ωB97M-V//ωB97X-D3(BJ) gives gaseous IrO2(OH)2 (name: dihydroxodioxoiridium) (remark: not checked against measurements) a vertical electron affinity of 2.09 eV.

B2GP-PLYP-D3(BJ)//ωB97X-D3(BJ) gives gaseous InI3 (name: indium triiodide) (remark: not checked against measurements; probably a little low, as the bonds to iodine come out too short) a vertical electron affinity of 1.22 eV and an anion vertical detachment energy of 3.04 eV.